DFT results

Within r2SCAN, silicon (Fd3̄m) (in shear on (111) along [11-2], other stresses relaxed) is found to have a shortest Si-Si distance (among the unstrained crystal's neighbours, at the highest stress) of 2.33 Å and a longest Si-Si distance (among the unstrained crystal's neighbours, at the highest stress) of 2.42 Å.
Within r2SCAN + a Boltzmann size-effect model, hafnium lead carbide (P6₃/mmc) ((10-10) top surface, current along [-12-10], single crystal with fully diffuse surfaces) (remark: not checked against measurements; its bulk resistivity comes from a calculation that missed its lab check) is found to have a thin-film resistivity at 295 K (5 nm thick) of 22.5 μΩ cm, a thin-film resistivity at 295 K (10 nm thick) of 17.6 μΩ cm and a thin-film resistivity at 295 K (20 nm thick) of 14.9 μΩ cm.